| formula | space group | system | method | remark | density of states within about 0.2 eV of the Fermi energy [states/eV per atom] |
|---|---|---|---|---|---|
| trigonal Ge2SiC | P3m1, No. 156 | - | r2SCAN | - | 0.179 |
| monoclinic TiHfGe2Si2 | C2, No. 5 | (100) surface plane, 8.7 Å film | PBEsol | - | 0.460 |
| hexagonal CrMo3N4 | P-6m2, No. 187 | (11-20) surface plane, 7.0 Å film | LDA | doubtful | 0.610 |
| CoCuAl2 | Cmmm | (010) surface, 5.6 Å film | LDA | - | 0.769 |